Relaxed structures from a DFT study of these cases:
- a Ga vacancy with added 3 H near the interface of amorphous HfO2 on amorphous InGa3Zn2O8
- a Ga vacancy near the interface of amorphous HfO2 on amorphous InGa3Zn2O8

They can include metastable forms and reference structures, such as a clean host or a free molecule. Learned potentials proposed many of the starting structures, and made any amorphous part.

A periodic cell (Ga29H3Hf40In10O160Zn20, charge +5, net moment 1 μB), relaxed in r2SCAN:
262
Lattice="11 0 0 0 11 0 0 0 25.96" pbc="T T T"
O 6.361 8.423 0.005
Ga 0.885 4.859 0.202
O 0.614 1.325 0.345
Ga 1.839 9.338 0.499
O 4.326 10.982 0.636
O 4.56 5.756 0.698
Zn 4.755 1.901 0.938
O 0.544 8.055 0.851
O 3.471 8.447 0.874
In 9.753 2.386 1.038
O 10.282 5.829 0.968
O 7.632 9.982 1.293
O 7.24 5.827 1.649
Zn 7.23 0.86 1.696
O 1.862 5.508 1.686
Zn 7.106 7.878 1.719
In 9.853 9.788 1.79
O 1.082 10.363 1.883
Zn 5.764 4.547 2.009
Ga 4.559 9.748 2.038
Ga 1.422 1.299 2.084
O 6.233 2.58 2.108
O 3.181 2.005 2.151
O 9.002 7.84 2.224
Ga 0.549 6.757 2.294
O 9.326 0.774 2.411
O 0.625 3.033 2.381
In 3.511 6.744 2.403
O 8.895 3.602 2.508
Ga 8.945 5.457 2.457
Zn 2.666 3.825 2.667
O 5.303 8.046 2.761
O 5.816 0.049 2.97
O 1.739 7.835 3.2
O 4.32 4.828 3.308
O 3.413 10.099 3.44
O 10.597 5.76 3.549
Zn 7.556 2.799 3.6
Ga 1.559 9.675 3.643
Zn 4.039 0.966 3.654
Ga 0.263 4.058 3.916
O 1.2 0.718 4.007
O 10.347 9.568 3.994
O 8.147 5.915 4.17
In 9.007 7.831 4.348
In 10.118 0.788 4.42
Ga 6.782 10.601 4.452
O 1.995 4.283 4.569
Ga 5.503 7.793 4.609
O 3.605 6.869 4.733
O 7.114 8.83 4.659
O 8.075 0.904 4.905
O 10.326 2.913 5.016
Ga 3.618 5.006 5.09
O 6.692 3.395 5.15
O 3.664 1.757 5.31
Ga 7.264 5.069 5.507
O 1.712 9.43 5.548
O 5.954 6.342 5.627
Ga 2.826 8.053 5.883
O 5.941 0.216 5.978
In 1.889 0.997 6.038
Zn 5.126 2.649 6.083
Zn 10.873 9.256 6.204
O 9.686 7.782 6.274
O 4.638 8.636 6.266
O 10.771 0.19 6.465
Ga 7.573 1.072 6.733
O 4.263 4.369 6.719
Ga 10.517 3.277 6.795
Ga 4.769 10.319 7.032
O 10.585 5.021 7.254
O 7.958 5.109 7.253
Zn 5.831 7.208 7.281
O 0.965 2.322 7.439
Ga 9.198 6.499 7.53
O 2.219 7.347 7.461
O 3.108 10.964 7.514
O 6.344 2.201 7.632
O 9.122 2.211 7.554
O 8.357 10.71 7.83
Zn 0.892 6.037 8.095
Ga 10.048 0.518 8.212
O 7.468 7.544 8.282
Ga 4.585 4.451 8.552
O 5.782 10.159 8.558
In 7.795 3.486 8.665
O 4.753 6.44 8.733
O 10.383 7.128 8.805
Ga 7.469 9.344 8.802
O 0.4 10.032 8.823
Ga 3.197 7.337 9.018
Ga 2.242 10.397 9.02
Zn 5.761 1.151 9.143
Zn 1.685 2.626 9.119
O 3.612 3.043 9.236
O 6.183 4.506 9.583
O 2.117 5.973 9.704
Ga 10.552 8.642 9.747
O 3.367 9.04 9.679
O 9.917 0.999 10.089
In 6.566 6.544 10.109
O 8.87 9.285 10.148
O 1.999 0.831 10.166
O 7.195 2.02 10.187
O 9.271 5.39 10.364
H 1.303 7.111 10.496
O 6.459 8.712 10.539
O 8.876 3.975 10.605
O 4.877 0.492 10.665
O 0.803 3.51 10.667
Ga 4.841 9.67 10.745
O 0.991 7.992 10.821
Zn 0.431 0.278 11.148
Ga 8.344 0.919 11.063
Ga 2.023 4.768 11.074
In 3.576 1.957 11.196
O 8.448 6.209 11.171
Zn 7.243 3.447 11.709
O 3.537 3.994 11.716
Ga 7.93 9.016 11.742
O 5.282 6.562 11.759
O 10.656 9.661 12.086
In 10.345 3.01 12.166
H 9.731 6.744 12.334
O 7.608 10.736 12.301
Ga 4.84 5.006 12.481
O 4.488 9.215 12.474
O 8.424 2.039 12.598
O 1.835 5.892 12.627
Ga 0.723 8.275 12.633
O 0.19 1.219 12.846
O 3.212 1.113 13.023
O 10.415 6.943 13.026
O 6.035 3.803 13.094
H 2.552 5.43 13.129
Zn 5.744 7.882 13.166
O 7.704 7.93 13.15
O 1.147 3.479 13.635
Zn 10.083 10.655 13.575
O 9.572 4.311 13.658
Zn 3.993 10.435 13.773
Hf 0.311 5.235 14.044
O 1.843 8.431 14.041
Hf 7.339 0.973 14.19
O 4.071 5.409 14.184
Hf 1.73 1.573 14.293
Zn 8.746 7.288 14.618
Hf 3.169 7.176 14.864
O 4.979 7.992 14.949
O 8.728 10.782 14.936
O 5.765 2.034 15.032
O 0.388 10.808 15.017
O 5.888 10.598 15.088
Hf 5.157 3.924 15.19
O 8.523 2.269 15.338
O 1.679 5.808 15.396
O 2.957 10.891 15.395
O 6.927 5.09 15.516
O 9.963 5.98 15.543
O 3.252 2.716 15.564
Hf 8.72 4.269 15.665
O 0.679 1.996 16.007
Hf 9.932 0.995 16.195
O 7.902 7.97 16.173
Hf 1.321 9.591 16.341
Hf 4.569 0.885 16.354
Hf 6.129 8.975 16.441
O 2.674 7.949 16.625
O 10.878 8.12 16.719
O 10.943 4.153 16.942
Hf 0.564 6.204 17.099
Hf 1.873 3.083 17.25
O 5.208 4.128 17.155
O 10.235 10.466 17.515
O 8.36 4.42 17.607
O 5.416 7.398 17.606
O 4.738 9.997 17.58
O 6.006 1.329 17.691
Hf 6.733 5.758 17.823
Hf 9.064 8.596 17.806
O 9.47 1.901 17.931
O 7.42 9.828 17.926
O 3.483 1.901 17.963
O 2.118 4.98 18.013
O 2.072 10.257 17.972
Hf 3.618 8.253 18.49
O 1.02 1.943 18.72
O 8.17 6.954 18.68
Hf 10.033 3.737 18.843
Hf 5.282 2.952 18.878
O 10.684 5.854 18.872
O 1.627 7.661 19.016
Hf 6.519 0.153 19.346
Hf 10.148 0.537 19.311
Hf 2.694 0.601 19.443
O 6.035 4.905 19.441
O 10.086 8.529 19.57
O 3.806 6.592 19.692
O 6.967 2.217 19.846
Hf 1.771 5.761 19.946
O 4.688 1.051 20.046
O 8.786 4.601 20.143
O 3.381 9.572 20.076
O 8.436 10.909 20.165
O 0.673 4.058 20.312
O 0.801 10.875 20.27
Hf 9.433 6.534 20.445
O 9.841 2.207 20.485
O 4.165 3.535 20.451
Hf 0.888 8.851 20.588
O 6.201 9.847 20.951
O 2.384 1.724 21.186
Hf 4.734 5.415 21.193
Hf 7.704 3.341 21.346
O 0.382 6.856 21.279
O 8.074 7.733 21.331
Hf 0.57 2.441 21.521
O 2.653 5.653 21.756
Hf 8.152 9.673 21.83
Hf 4.413 9.114 21.87
Hf 4.235 2.103 22.047
O 6.636 4.95 21.978
O 5.329 7.249 22.023
O 10.304 9.506 21.973
O 2.309 8.488 22.114
O 9.125 5.66 22.401
O 4.231 0.028 22.515
O 6.258 2.217 22.514
O 4.256 4.053 22.91
Hf 7.26 6.696 22.929
O 8.732 2.847 23.004
O 0.496 3.566 23.142
Hf 1.645 6.819 23.095
O 0.441 1.003 23.211
O 7.253 8.738 23.502
O 8.71 10.817 23.5
Hf 10.717 10.217 23.78
Hf 9.661 4.446 23.926
O 3.197 1.778 24.042
O 0.345 8.246 23.997
O 4.32 8.971 24.006
Hf 7.111 2.219 24.4
O 5.832 6.005 24.447
O 3.128 6.416 24.412
O 0.339 5.836 24.541
Hf 3.927 10.908 24.541
O 6.073 0.348 24.642
Hf 1.276 2.226 24.645
O 8.549 6.496 24.682
Hf 4.144 4.509 24.808
O 1.92 10.312 24.917
Hf 7.521 10.025 25.1
O 8.084 3.878 25.158
Hf 4.665 7.486 25.313
O 5.443 3.039 25.4
Hf 10.201 7.382 25.416
O 10.703 3.512 25.53
O 2.349 3.851 25.493
O 9.617 9.449 25.534
Zn 7.206 5.458 25.754
O 8.18 1.202 25.905

A periodic cell (Ga29H3Hf40In10O160Zn20, charge +4), relaxed in r2SCAN:
262
Lattice="11 0 0 0 11 0 0 0 25.96" pbc="T T T"
Ga 0.91 4.861 0.207
O 0.684 1.355 0.368
Ga 1.854 9.338 0.504
O 4.323 0.012 0.656
O 4.549 5.757 0.71
O 0.691 7.937 0.778
O 3.503 8.478 0.902
Zn 4.777 1.915 0.995
O 10.291 5.787 0.965
In 9.77 2.431 1.071
O 7.667 10 1.323
O 7.232 5.845 1.638
Zn 7.27 0.878 1.721
O 1.865 5.489 1.718
Zn 7.111 7.948 1.72
In 9.787 9.86 1.8
O 1.032 10.335 1.869
Ga 1.428 1.3 2.119
O 6.228 2.627 2.137
Zn 5.755 4.596 2.064
Ga 4.558 9.789 2.087
O 3.182 2.036 2.211
O 9.104 7.827 2.153
Ga 0.527 6.748 2.294
O 0.613 3.034 2.425
Ga 8.921 5.466 2.447
In 3.495 6.787 2.424
O 9.366 0.85 2.452
O 8.898 3.615 2.586
Zn 2.669 3.854 2.72
O 5.283 8.071 2.818
O 5.765 0.083 3.043
O 1.71 7.818 3.229
O 4.292 4.93 3.37
O 3.35 10.14 3.436
O 10.565 5.768 3.566
Ga 1.518 9.656 3.634
Zn 4.024 0.996 3.726
Zn 7.501 2.823 3.657
Ga 0.242 4.076 3.94
O 1.17 0.712 4.009
O 10.348 9.575 3.993
O 8.071 5.997 4.11
In 9.002 7.859 4.276
In 10.084 0.848 4.444
Ga 6.768 10.652 4.5
O 1.964 4.349 4.609
O 7.135 8.878 4.647
Ga 5.512 7.848 4.67
O 8.029 1 4.936
O 3.594 6.971 4.863
O 10.402 2.959 5.141
O 6.585 3.559 5.138
Ga 3.553 5.113 5.148
O 3.642 1.749 5.41
Ga 7.283 5.177 5.51
O 1.71 9.485 5.585
O 6.013 6.466 5.767
In 1.886 0.798 6.037
O 6.012 0.148 6.108
Zn 5.04 2.811 6.141
Ga 2.841 8.141 6.056
Zn 10.813 9.244 6.132
O 9.716 7.717 6.199
O 10.648 0.122 6.407
O 4.633 8.742 6.351
Ga 7.575 1.063 6.828
O 4.123 4.51 6.817
Ga 10.602 3.158 6.932
O 8.236 5.173 7.154
Ga 4.83 10.368 7.221
Zn 5.654 7.31 7.4
O 3.146 0.007 7.609
O 0.849 1.891 7.63
O 9.082 2.212 7.558
O 6.317 2.281 7.556
Ga 8.941 6.839 7.617
O 2.141 7.49 7.629
O 8.393 10.721 7.943
O 0.014 4.491 8.041
Zn 0.855 6.122 7.996
Ga 10.13 0.573 8.222
O 7.387 7.658 8.298
In 7.718 3.611 8.519
Ga 4.258 4.72 8.699
O 10.339 7.159 8.734
O 5.798 10.284 8.789
Zn 2.009 2.536 8.928
O 4.645 6.744 8.898
Ga 7.499 9.413 8.947
O 0.414 10.111 8.904
Ga 2.256 10.45 9.109
Zn 5.437 1.602 9.175
O 3.824 2.933 9.244
Ga 2.912 7.432 9.372
H 0.262 4.067 9.529
O 6.065 4.618 9.514
O 2.57 5.515 9.497
Ga 10.71 8.597 9.792
O 3.432 9.204 9.791
O 7.183 2.07 10.006
O 9.865 1.084 10.126
O 2.002 0.92 10.222
O 8.972 9.16 10.245
In 6.316 6.582 10.272
O 0.65 3.705 10.415
O 9.087 5.5 10.39
O 8.753 4.067 10.465
O 1.297 7.808 10.462
O 6.488 8.691 10.625
Ga 4.962 9.87 10.721
O 4.979 0.719 10.839
Ga 8.217 0.928 10.993
Zn 0.404 0.227 11.099
Ga 1.97 4.86 11.114
O 8.222 6.178 11.295
Zn 6.963 3.415 11.421
In 3.462 1.869 11.468
O 3.372 3.897 11.818
Ga 7.978 8.907 11.808
In 10.127 2.934 11.875
O 4.986 6.591 11.92
O 0.051 9.51 12.033
O 7.617 10.672 12.209
H 9.742 6.871 12.299
Ga 1.117 7.967 12.317
O 8.149 2.092 12.506
O 1.822 6.085 12.498
O 4.658 9.504 12.504
Ga 4.576 4.997 12.638
O 10.843 1.17 12.708
O 6.01 3.902 12.929
O 10.467 7.02 12.937
H 8.714 4.911 13.007
O 2.671 0.919 13.093
O 0.915 3.55 13.136
Zn 5.665 8.013 13.171
O 9.479 4.409 13.333
O 7.64 7.883 13.254
Zn 10.214 10.432 13.491
Zn 3.358 10.161 13.675
Hf 0.39 5.339 13.819
O 2.148 8.38 13.841
Hf 7.161 0.88 14.062
Hf 1.254 1.79 14.208
O 4.315 5.247 14.491
Zn 8.42 6.833 14.697
O 8.716 10.74 14.685
O 5.381 1.934 14.819
Hf 3.252 7.031 14.893
O 5.023 7.934 15.007
O 0.413 0.01 15.133
Hf 5.789 3.931 15.062
O 10.523 2.443 15.237
O 7.449 5.057 15.202
O 1.688 5.715 15.278
O 6.054 10.548 15.274
O 7.981 2.2 15.378
O 10.106 5.784 15.451
O 2.401 2.597 15.611
O 3.064 10.542 15.558
Hf 9.146 3.95 15.81
Hf 9.645 0.881 16.086
Hf 4.625 0.675 16.319
O 7.891 7.724 16.309
Hf 1.341 9.613 16.395
Hf 6.193 8.864 16.496
O 2.612 7.806 16.631
O 10.909 8.047 16.683
O 5.568 4.088 17.041
Hf 0.668 6.173 17.043
O 0.068 4.051 17.064
Hf 1.945 3.133 17.422
O 10.301 10.406 17.434
O 6.054 1.26 17.649
O 8.463 4.405 17.593
O 5.434 7.306 17.658
O 4.84 9.902 17.686
Hf 9.158 8.517 17.81
O 3.589 1.92 17.914
O 9.451 1.883 17.853
Hf 6.846 5.765 17.883
O 7.546 9.794 17.874
O 2.261 5.07 17.977
O 2.149 10.126 18.033
O 1.042 1.704 18.51
Hf 3.63 8.2 18.503
Hf 5.387 2.917 18.812
O 10.745 5.834 18.849
O 8.238 6.932 18.78
Hf 10.06 3.694 18.901
O 1.663 7.653 19.059
Hf 10.231 0.489 19.218
Hf 6.587 0.106 19.317
Hf 2.784 0.544 19.426
O 6.103 4.895 19.444
O 10.153 8.532 19.565
O 3.825 6.559 19.723
O 7.027 2.199 19.813
O 4.752 1.012 20.011
Hf 1.804 5.755 19.953
O 0.827 3.92 20.147
O 3.422 9.54 20.105
O 8.508 10.892 20.13
O 8.85 4.579 20.191
O 0.857 10.865 20.267
O 9.951 2.152 20.421
O 4.271 3.502 20.416
Hf 9.488 6.531 20.479
Hf 0.946 8.852 20.625
O 6.255 9.84 20.941
O 2.439 1.712 21.111
Hf 4.753 5.388 21.218
O 0.425 6.822 21.282
Hf 7.68 3.342 21.366
O 8.143 7.746 21.354
Hf 0.618 2.37 21.54
O 2.664 5.609 21.762
Hf 8.204 9.691 21.844
Hf 4.465 9.105 21.894
Hf 4.285 2.084 22.034
O 6.661 4.955 21.994
O 5.363 7.24 22.012
O 10.36 9.506 21.975
O 2.347 8.463 22.134
O 9.155 5.678 22.414
O 4.28 0.028 22.518
O 6.292 2.193 22.505
O 4.285 4.028 22.901
O 8.768 2.852 22.97
Hf 7.289 6.726 22.95
O 0.526 3.561 23.099
Hf 1.669 6.794 23.12
O 0.492 0.992 23.2
O 7.273 8.759 23.49
O 8.764 10.8 23.523
Hf 10.76 10.199 23.801
Hf 9.685 4.451 23.923
O 3.216 1.767 24.017
O 0.349 8.222 23.988
O 4.324 8.972 24.014
Hf 7.151 2.218 24.431
O 5.834 5.994 24.44
O 3.151 6.397 24.4
O 0.349 5.819 24.541
Hf 3.964 10.91 24.559
O 6.106 0.339 24.669
Hf 1.31 2.228 24.658
O 8.566 6.517 24.685
Hf 4.184 4.51 24.811
O 1.935 10.311 24.917
O 8.092 3.914 25.119
Hf 7.543 10.012 25.162
Hf 4.685 7.492 25.347
O 5.462 3.025 25.404
O 10.725 3.501 25.518
O 2.373 3.855 25.481
Hf 10.222 7.385 25.451
O 9.673 9.445 25.551
Zn 7.216 5.486 25.755
O 8.245 1.263 25.885
O 6.361 8.393 25.914
